Calculated properties

With PBEsol, we obtain for NiZrGe(10-10) surface (P6$_3$mc, no. 186) (thickness t = 14.1 Å) an E$_{vac}$ − E$_F$ of 4.84 eV.

Calculations on Al$_{12}$V(001) surface (Im-3, no. 204) (thickness t = 7.5 Å) with r2SCAN+rVV10 yield an E$_{vac}$ − E$_F$ of 4.22 eV.

Calculations on the (110) surface of Zr3Fe2Ir (P4/mmm) (4.5 Å film) with PBEsol yield an E$_{vac}$ − E$_F$ of 3.77 eV.

With r2SCAN+D3(BJ)-ATM, we obtain for Ru$_2$CsAs$_2$(101) surface (I4/mmm, no. 139) (thickness t = 7.7 Å) an E$_{vac}$ − E$_F$ of 3.82 eV.

Calculations on Sn$_2$InAg(110) surface (P4/mmm, no. 123) (thickness t = 9.3 Å) with HSE06 yield an E$_{vac}$ − E$_F$ of 4.05 eV.

Calculations on the (010) surface of Sr2GdO4 (Pbam) (5.0 Å film) with PBEsol yield an E$_{vac}$ − E$_F$ of 4.00 eV.

Calculations on Zn$_4$CuIr$_3$(100) surface (I4/mmm, no. 139) (thickness t = 10.5 Å) with r2SCAN yield an E$_{vac}$ − E$_F$ of 5.00 eV.

With HSE06, we obtain for the (001) surface of Y2FeC2 (C2/m) (11.3 Å film) (remark: doubtful) an E$_{vac}$ − E$_F$ of 2.21 eV.

With r2SCAN, we obtain for Al$_5$Cu$_3$(100) surface (C2/m, no. 12) (thickness t = 9.2 Å) an E$_{vac}$ − E$_F$ of 4.41 eV.

With PBEsol, we obtain for Zn$_4$MoTi$_5$(110) surface (P4/mmm, no. 123) (thickness t = 4.5 Å) an E$_{vac}$ − E$_F$ of 4.40 eV.

Calculations on Pt$_4$Ta$_3$(110) surface (I4/mmm, no. 139) (thickness t = 4.7 Å) with optPBE-vdW yield an E$_{vac}$ − E$_F$ of 4.78 eV.

With r2SCAN, we obtain for ordered LaNiGe$_{0.5}$Si$_{0.5}$(11-20) surface (P-6m2, no. 187) (thickness t = 4.1 Å) an E$_{vac}$ − E$_F$ of 3.59 eV.

With r2SCAN, we obtain for the (110) surface of In2Ge (Fm-3m) (7.2 Å film) an E$_{vac}$ − E$_F$ of 4.17 eV.

With r2SCAN, we obtain for Al$_6$AgNiPt$_2$(11-20) surface (P3m1, no. 156) (thickness t = 4.2 Å) an E$_{vac}$ − E$_F$ of 4.66 eV.

Calculations on AlCoRh$_2$(110) surface (Fm-3m, no. 225) (thickness t = 6.3 Å) with rMS-RPBEl yield an E$_{vac}$ − E$_F$ of 4.61 eV.

Calculations on CoIr(10-11) surface (R-3m, no. 166) (thickness t = 4.5 Å) with HSE12 (remark: doubtful: the cells may be in different spin or electronic states, so their differences needn't come from the stated change) yield an E$_{vac}$ − E$_F$ of 4.95 eV.

Calculations on AgY$_4$La(110) surface (P4/mmm, no. 123) (thickness t = 10.1 Å) with r2SCAN yield an E$_{vac}$ − E$_F$ of 2.85 eV.

Calculations on AlPd$_2$(001) surface (Pnma, no. 62) (thickness t = 11.7 Å) with HSE06 yield an E$_{vac}$ − E$_F$ of 4.39 eV.

With r2SCAN+rVV10, we obtain for the (101) surface of Zr5AlPb2 (I4/mcm) (4.9 Å film) an E$_{vac}$ − E$_F$ of 3.79 eV.

Calculations on Ga$_3$PdIr$_2$(110) surface (P4/mmm, no. 123) (thickness t = 4.1 Å) with r2SCAN yield an E$_{vac}$ − E$_F$ of 4.99 eV.

With LDA, we obtain for a (001) thin film of NiPd$_2$ (around 12 Å thick, {110} surface in the parent cubic setting, substitutional Pt on the outermost Pd sites) an E$_{vac}$ − E$_F$ of 5.42 eV.

With PBEsol, we obtain for Ni$_5$Ru(010) surface (Pmmn, no. 59) (thickness t = 3.7 Å) an E$_{vac}$ − E$_F$ of 4.76 eV.

Calculations on a (001) film of CaPd2Sn (about 11 Å thick (on the ordered crystal's own axes), with Sr for the outermost Ca) with N12 yield an E$_{vac}$ − E$_F$ of 2.10 eV.

With HSE06, we obtain for a (100) thin film of CuAu$_5$ (~10 Å thick, outermost Au replaced by Zn) (remark: doubtful: this k-mesh is coarse for a metal) an E$_{vac}$ − E$_F$ of 3.97 eV.